Calculations on orthorhombic Rb2Na2MgZn3As4 [No. 42] with LDA yield an atomic volume of 23.5 Å^3/atom.
Calculations on orthorhombic SrCuCrAs2 [No. 22] with HSE06 yield an atomic volume of 20.8 Å^3/atom.
Calculations on V2Au [C2/m] with WC yield an atomic volume of 14.5 Å^3/atom.
Calculations on orthorhombic In6AsSb5 [No. 25] with PBEsol yield an atomic volume of 33.5 Å^3/atom.